Simulation summary

formula, space group, method, result
NaCaPuBr6, "P-31c, no. 163", r2SCAN+U, magnetic moment on the plutonium atom 4.81 Bohr magnetons
YCo6Zn6, "Immm, no. 71", DFT (r2SCAN), magnetic moment on the yttrium atom -0.11 Bohr magnetons
L10 NiCu, -, DFT (r2SCAN), magnetic moment on the nickel atom 0.37 Bohr magnetons
Ni2Fe3P6TeO24, "R3, no. 146", r2SCAN+U, magnetic moment on the tellurium atom 0.12 Bohr magnetons
K2PuO3, C2/m, r2SCAN+U, magnetic moment on the plutonium atom 3.62 Bohr magnetons
UOI3, "C2/m, no. 12", r2SCAN+rVV10, magnetic moment on the oxygen atom 0.00 Bohr magnetons
Cs2LiAgF6, P-3m1, DFT (r2SCAN), magnetic moment on the silver atom 0.92 Bohr magnetons; magnetic moment on the fluorine atom 0.17 Bohr magnetons
Fe2Ni5Rh4, "C2/m, no. 12", DFT (r2SCAN), magnetic moment on the iron atom 3.23 Bohr magnetons